With DFT (PBEsol), we obtain for the band of the antisymmetric deformation of CH3 bonded to C (2 modes per cell) at the reacting site after the step Hf-O-H* + ZnEt2 → Hf-O-ZnEt* + C2H6 (earlier: HfCl4 binds at O-H and loses Cl as HCl, then H2O replaces the grafted group's Cl with OH, releasing HCl (three times)) on α-cristobalite SiO2(101) with 4.9 single silanols per nm² (1.6 nm² cell) (remark: not checked against measurements; another conformer than in r2SCAN+rVV10; the product may have lower forms; rough, from few k-points) an infrared intensity (per cell, summed over both in-plane directions) of 7.8 km/mol.